Computed values

[PBEsol on rescaled r2SCAN geometries] TiTaN2 in I4_1/amd, H diffusing interstitially (remark: not checked against measurements; the real crystal is probably full of vacancies, unlike this ideal one; by separate channels that join only at a higher energy): migration barrier for diffusion within the (001) plane (without zero-point energy) = 0.65 eV, migration barrier for diffusion within the (001) plane (with zero-point energy from r2SCAN) = 0.54 eV